| compound | symmetry | system | theory | remark | result |
|---|---|---|---|---|---|
| Ge4Se3S | P-1 | substitutional Mo on the Ge site, ordered alloy, Wyckoff position 2i with 1 S and 2 Se neighbors at an average distance of 2.53 Å | r2SCAN+rVV10 with HSE06 band edges | less sure for a partly filled d or f shell | transition level above valence band (+1/0) 0.68 eV; transition level below conduction band (+1/0) 0.77 eV; transition level above valence band (0/-1) 0.92 eV; transition level below conduction band (0/-1) 0.53 eV |
| the reaction H2O* + Br* → HBr* + OH* on Mo/Si-terminated tetragonal MoSi2(110) | - | - | RPBE//rev-vdW-DF2 | not checked against measurements | reaction energy (each species adsorbed separately) 1.00 eV |
| HCOO adsorbed on Ru(10-15) with an O precoverage of 8.9 nm⁻² | - | A = 1.35 nm² | rev-vdW-DF2 | the search may have missed a lower arrangement of the layer | net Bader charge on the adsorbate -0.44 e; work function change on adsorption -0.21 eV; highest harmonic wavenumber of the adsorbate 2964 cm-1 |
| cleavage of the Si–O bond by aqueous OH⁻ in the Si(OH)F2-OSiH3 cluster model of SiO2 | - | with 6 extra explicit water molecules and 1 M etchant, via an associative route | PBE0-D3(BJ)/SMD//B3LYP-D4 | this method missed its lab check; the change with temperature is unreliable | log10 of the Eyring rate per bond in s⁻¹ (80 °C, 1 mol/L of etchant) 4.7 |
| bare Si(100), with buckled dimers (p(2×2)) | - | C atom (bonded to 2 H, N and C; one of 6 alike) of intact adsorbed Ta(NtBu)(NEt2)3, coverage 0.42 per nm² | r2SCAN on r2SCAN+rVV10 geometries | at best metastable, as a reacted form is lower | Bader charge of C (ground state) 0.29 e; Bader charge of C (with the core hole, counting its charge) -0.81 e; adsorbate's gain of Bader electrons with the core hole (which overstates the charge transfer) 0.22; range of the initial-state C 1s shifts over the like atoms (highest less lowest) 0.29 eV |
| 4H-carborundum | P63mc | O–H defect pair (O(C)–H(i)), hexagonal C site, spin moment 0 μB in charge state +3 and 1 μB in charge state +2 | HSE06 hybrid DFT | one charge is never the lowest (negative U); the pair isn't bound at some charges | mass-weighted displacement ΔQ between the charge states (+3/+2) 4.07 amu^½ Å; largest displacement of an atom between the charge states (+3/+2) 0.84 Å |
| reaction 21/5 CuAl(s) + [CuI]3(g) → 4/5 Cu9Al4(s) + AlI3(s) | - | - | rev-vdW-DF2 | this method missed its lab check, putting depositions too far uphill | electronic reaction energy -3.82 eV; reaction free energy with each gas at 1 bar (200 °C) -2.83 eV; reaction free energy with each gas at 1 bar (300 °C) -2.64 eV; reaction free energy with each gas at 1 bar (400 °C) -2.46 eV |
| alpha-quartz silicon(IV) oxide | - | S–Zr defect pair (S(O)–Zr(Si)), charge +3, spin 1/2, about C1 symmetry, nucleus: O with 1 S at 1.58 Å and 1 Si at 1.74 Å, 1.58 Å from the atom with the most spin | HSE06 hybrid DFT | - | principal ¹⁷O hyperfine value (smallest in size) 9.60 MHz; principal ¹⁷O hyperfine value (middle in size) 10.4 MHz; principal ¹⁷O hyperfine value (largest in size) -82.4 MHz; core-polarization part of the isotropic ¹⁷O hyperfine coupling 25.4 MHz |
| protonolysis reaction Ga(CH3)2(OH)(g) + H2O(g) → Ga(CH3)(OH)2(g) + CH4(g) | - | - | r2SCAN-D4//ωB97X-D3(BJ) | the same calculation in ωB97M-V missed its lab check on activation energies | activation enthalpy at 298 K (from separated reactants, singlet path) 34.7 kJ/mol |
| NiSi2 (nickel disilicide) | - | [11-2]-oriented open step edge on the (111) face, fluorite-type, stepped (597) surface, no reconstruction, full Si-Ni-Si terrace termination, terrace width = 13.3 Å, step height = 1 layer, minimum-energy edge (PBEsol, mid-range μ), CN_min = 5 (Si), stoichiometric, values for Si with CN = 5 (r_cut = 2.80 Å) | DFT (PBEsol) | - | outward displacement from the bulk site (normal to the vicinal surface) -0.08 Å; mean change in its bond lengths from the bulk -2.7 % |
| an O vacancy near the interface of amorphous HfO2 on amorphous SiO2 (model 2) | - | 5.3 Å into the amorphous SiO2 from interface 1, total charge 0, reaction: Si-Si + HF → Si-F + H-Si | HSE06 + transition-state theory with a kT/h prefactor | one path at one site in one model; not checked against measurements | log10 of the zero-point-corrected forward rate per second (at 125 °C) -1.9; log10 of the zero-point-corrected forward rate per second (at 400 °C) 4.4; log10 of the zero-point-corrected reverse rate per second (at 125 °C) -27.6; log10 of the zero-point-corrected reverse rate per second (at 400 °C) -10.8 |
| β-Si3N4(0001) surface terminated with 6.0 NH2 and 6.0 NH per nm² | - | band of the skeletal bend at C bonded to three C and Hf (mixed with the skeletal bend at CH bonded to two C and Hf; the higher in wavenumber of 2 such; 3 modes per cell) at the reacting site after the step N-H* + Hf(MeCp)2Me(OMe) → N-Hf(MeCp)2(OMe)* + CH4, simulation cell of 1.5 nm² | r2SCAN+rVV10 | the product may have lower forms | share of the named motion in the band 41 % |
| excess Au atom in non-crystalline HfO2 | - | q = +3, midgap Fermi level, mean over the most stable site in each supercell | DD-PBE0 on r2SCAN geometries | not checked against measurements; a learned potential made the glass; the glass settled further in some cells | solution energy (against a free Au atom) 2.12 eV |
| amorphous Ga2O3 | - | reaction Ga-O + HCl → Ga-Cl + H-O of one molecule with one Ga-O bond, at one 1.84 Å bond picked for a low transition state, with the attacked Ga bonded to 4 O, and the leaving O to 3 Ga at angles of 94° and 118° to the bond | PBE0-D3(BJ) on r2SCAN+rVV10 geometries | a learned potential made the glass; the molecule splits at another bond first; the attacked bond doesn't fully break | calculated gap of the cell at Γ (in the product) 4.55 eV |
| amorphous indium zinc oxide with an atomic In:Zn ratio of 1:1 | - | hydroxyl's H at an O vacancy holding two H (charge +2) | LAK on r2SCAN geometries | such values missed their lab check, which had only other elements; a learned potential made the glass; some sites aren't minima in HSE06; some sites include a lasting rearrangement of the glass | size of the quadrupole coupling C_Q of ²H (mean over 7 sites) 0.203 MHz; size of the quadrupole coupling C_Q of ²H (lowest of 7 sites) 0.163 MHz; size of the quadrupole coupling C_Q of ²H (highest of 7 sites) 0.263 MHz; scatter (1σ) of the size of the quadrupole coupling C_Q of ²H (over 7 sites) 0.041 MHz |
| AlN in the flat-layer P6_3/mmc-type hexagonal structure (planarity imposed), with Ga on 12.5% and Lu on 12.5% of cation sites | - | unstressed, disorder represented by a single Al36Ga6Lu6N48 quasirandom cell | r2SCAN+rVV10 | - | effective coordination number of Al 4.5; mean bond length of Al 1.957 Å; effective coordination number of Lu 4.8; mean bond length of Lu 2.166 Å; effective coordination number of Ga 4.6; mean bond length of Ga 2.017 Å |